Crystal; Space group; System; Functional; Remark; Result
β-Si3N4(0001) with surface densities of 6.0 nm⁻² for NH2 and 6.0 nm⁻² for NH; -; "band of the antisymmetric Mo-F stretch of F bonded to Mo (mixed with the motion of the slab's own bonds; 2 modes per cell) at the reacting site after the step N-H* + MoF6 → N-MoF5* + HF, 1.5 nm² supercell"; r2SCAN+rVV10; "such values missed their lab check in r2SCAN+rVV10; other bonds also changed, which the equation doesn't show; the product may have lower forms; less sure, as it couples to atoms that were held"; "intensity-weighted average harmonic wavenumber 614 cm⁻¹; ω_harm (D in place of H) 620 cm⁻¹"
amorphous SiO2 with 4.1 OH per nm²; -; "band of the Si-O stretch of O bonded to Hf and Si (mixed with the Si-O stretch of OH bonded to Si; the higher in wavenumber of 2 such; one mode per cell) at the reacting site after the step O-H* + O-Hf(C5H5)(NMe2)2* → (O)2Hf(C5H5)(NMe2)* + HNMe2 (earlier: HfCp(NMe2)3 binds at O-H and loses NMe2 as HNMe2), 1.5 nm² cell"; rev-vdW-DF2; "such values missed their lab check in r2SCAN+rVV10; one small patch, and a learned potential made the glass; the product may have lower forms"; harmonic normal-mode frequency 987 cm⁻¹
2H-WSe2; P6_3/mmc; (Cl_Se–V_Se) defect complex, 2H polytype, at the measured lattice, charge +1, C3v symmetry, local vibrational mode: the only one; DFT (r2SCAN); may lie within the host's longitudinal optical band; "mode frequency (harmonic) 323 cm⁻¹; harmonic frequency for ³⁷Cl substituted for ³⁵Cl on the defect Cl 319 cm⁻¹"
a-InGaZnO4 terminated by OH at an areal density of 6.9 nm⁻²; -; gain peak (mostly the O-H stretch of OH bonded to Ga and In) in the infrared difference spectrum (after less before, reacting groups only, field normal to the surface, 20 cm-1 line width) of the step O-H* + O-HfCl3* → (O)2HfCl2* + HCl (earlier: HfCl4 binds at O-H and loses Cl as HCl), 1.2 nm² supercell; r2SCAN+rVV10; "such values missed their lab check in r2SCAN+rVV10; one small patch, and a learned potential made the glass; the product may have lower forms"; harmonic normal-mode frequency 3800 cm⁻¹
HfO2(-111) (monoclinic, clean surface); -; band of the C-H stretch of CH3 bonded to Si (one mode per cell) at the reacting site after the step SiMe3Cl → SiMe3* + Cl*, 1.3 nm² supercell; rev-vdW-DF2; "such values missed their lab check in r2SCAN+rVV10; the product may have lower forms"; harmonic normal-mode frequency 2976 cm⁻¹
HfZrO4; Pc; Ga on Hf's site next to N on O's site, polar orthorhombic phase, Hf and Zr in alternate (001) planes, charge +1, at a 3-fold site of O, C1 symmetry, local vibrational mode: the only one, mainly a stretch of O-N; RPBE at r2SCAN's lattice; its lab check passed, but had no case like this; mode frequency (harmonic) 981 cm⁻¹
O/Ru(0001) at θ = 1/4 ML, hcp hollow sites, (2×2); -; band of the symmetric Si-C stretch of CH3 bonded to Si (one mode per cell) at the reacting site after the step SiMe3(NMe2) → SiMe3* + NMe2*, 1.0 nm² supercell; rev-vdW-DF2; "such values missed their lab check in r2SCAN+rVV10; the product may have lower forms"; harmonic normal-mode frequency 605 cm⁻¹
monoclinic ZrO2; P2_1/c; (Ge_Zr–Si_Zr) defect complex, charge 0, C1 symmetry, local vibrational mode: the 2nd highest of 2, mainly a stretch of O-Si; RPBE at r2SCAN's lattice; its lab check passed, but had no case like this; mode frequency (harmonic) 849 cm⁻¹
p(2×2) buckled-dimer reconstruction of clean Ge(100); -; "band of the antisymmetric deformation of CH3 bonded to Si (mixed with the umbrella of CH3 bonded to N; 6 modes per cell) at the reacting site after the step SiMe3(NMe2) → SiMe3* + NMe2*, 1.3 nm² supercell"; r2SCAN+rVV10; the product may have lower forms; "intensity-weighted average harmonic wavenumber 1438 cm⁻¹; ω_harm (D in place of H) 1040 cm⁻¹"
2H-MoS2; P6_3/mmc; (O_S–H_i) defect complex, 2H polytype, at the measured lattice, charge 0, Cs symmetry, local vibrational mode: the 4th highest of 4; DFT (r2SCAN); may lie within the host's longitudinal optical band; "mode frequency (harmonic) 495 cm⁻¹; ω_harm (defect H → D) 489 cm⁻¹; harmonic wavenumber after ¹⁶O → ¹⁸O isotopic substitution of the defect's oxygen 481 cm⁻¹"
4H-SiC; -; (Mg_Si–Si_C) defect complex, 4H polytype, charge +4, Cs symmetry, local vibrational mode: the highest of 2 found about its light atoms, mostly of atoms other than the defect's Si, in a phonon gap; DFT (r2SCAN); "its lab check passed, but had no case like this; further local modes may be missing"; "mode frequency (harmonic) 668 cm⁻¹; harmonic vibrational frequency with carbon-13 substituted for carbon-12 at a neighbouring site 1.97 Å from the defect's silicon atom 656 cm⁻¹"
bare rhodium (111) substrate; -; "band of the rock of CH3 bonded to In (the 3rd highest in wavenumber of 3 such; 2 modes per cell) at the reacting site after the step InMe3 → InMe2* + Me*, 1.0 nm² supercell"; r2SCAN+rVV10; "such values missed their lab check in r2SCAN+rVV10; the product may have lower forms"; "intensity-weighted average harmonic wavenumber 622 cm⁻¹; ω_harm (D in place of H) 462 cm⁻¹"